Calculated properties

## trigonal Hf6PtSn (P3)
DFT (PBEsol) results
density of states N(E) averaged over approximately E_F ± 0.4 eV: 0.825 states/eV per atom
total energy with respect to the P-3-ordered phase: -0.259 meV atom⁻¹

## orthorhombic Sc4TeS2 (Cmcm)
DFT (r2SCAN) results
density of states N(E) averaged over approximately E_F ± 0.4 eV: 0.572 states/eV per atom

## hexagonal NaLaNiCuAs2 (P-6m2), +1.6% equibiaxial strain in (0001)
hybrid DFT (HSE06) results
density of states N(E) averaged over approximately E_F ± 0.4 eV: 0.329 states/eV per atom
E_strained − E_unstrained: 6.108 meV atom⁻¹
average of the two in-plane principal stresses (tension taken as positive): 2.909 GPa

## hexagonal Y3NiLiCuAl3 (P-62c), +1.6% equibiaxial strain in (0001)
AM05 results
density of states N(E) averaged over approximately E_F ± 0.4 eV: 0.811 states/eV per atom

## orthorhombic Ti5TaRu6 (Cmmm), under biaxial strain of -3% in the (100) plane, other dimensions fixed
AM05 results
density of states N(E) averaged over approximately E_F ± 0.4 eV: 0.437 states/eV per atom

## tetragonal Ni3AgIn4 (P4/mmm), 33% unlike-species pairs, P4/mmm ordering
LAK results
density of states N(E) averaged over approximately E_F ± 0.4 eV: 0.404 states/eV per atom

## Mg4NiRhPd2Sb4 (I222)
HISS results
density of states N(E) averaged over approximately E_F ± 0.4 eV: 0.344 states/eV per atom

## monoclinic Au6In5 (C2/m), uniaxially strained by -1.5% along [100]
BLYP results
density of states N(E) averaged over approximately E_F ± 0.4 eV: 0.336 states/eV per atom